DFT results

Crystal; Space group; System; Functional; Remark; Nearest-neighbor Y-O distance (charge state 0) [Å]; Displacement of Y from the lattice site in charge state 0 [Å]
rhombohedral BaTiO3; R3m; Y on Ba's site; r2SCAN; this charge state isn't settled; 2.30; 0.52